monoclinic LiSiVO₅ (P2₁/m, No. 11) by PBE+U -> volume 11.8 Å³ per atom
rhombohedral ordered In₀.₂₅Al₀.₇₅P₀.₅As₀.₅ (R3m, No. 160), pressure: 1 GPa by PET-MAD-S 1.6 (machine-learned potential) -> volume 22.7 Å³ per atom